Calculated properties

| Crystal | Space group | Case | Theory | Result |
|---|---|---|---|---|
| SrLiO2 | P4/mmm | on the lattice of SrAgO2 | PBEsol+D3(BJ) | DOS within ~0.2 eV of EF 1.218 states/eV per atom; average Fermi velocity 1.787 10⁵ m/s |
| Ba2ZnGe | #225 | - | DFT-HSE06 | longitudinal wave speed cL in a polycrystal 3.281 km/s; transverse wave speed cT in a polycrystalline solid 2.011 km/s; Debye temperature ΘD from the average sound velocity 205.0 K |